Computed values

Task: estimate the r2SCAN+U+rVV10 result for K2Mn3Cl8 (space group C2/m).
Answer: maximum phonon wavenumber 287 cm⁻¹, highest zone-centre LO frequency 287 cm⁻¹, average phonon frequency 150 cm⁻¹, Θ_D from the first moment of the phonon DOS 288 K, maximum phonon gap width Δω_max 0 cm⁻¹ and zero-point energy 27.9 meV/atom

Task: estimate the r2SCAN + spin-orbit coupling result for BaBi₄O₆Br₂ (space group I4/mmm) (remark: The undoped crystal's own electrons and holes change the coefficient by 10 μV/K or more up to 10²¹ per cm³ at 300 K, up to 10²¹ at 600 K and up to 10²¹ at 900 K, and the second set's often at heavier doping and lower temperature too. Those values, of which some even have their sign reversed, hang on the overlap, and on giving electrons and holes the same relaxation time. r2SCAN can close a real gap. HSE06 gives these bands a gap of 0.05 eV).
Answer: thermoelectric power of the undoped crystal at 300 K -2 uV/K, thermoelectric power of the undoped crystal at 600 K -9 uV/K and thermoelectric power of the undoped crystal at 900 K -16 uV/K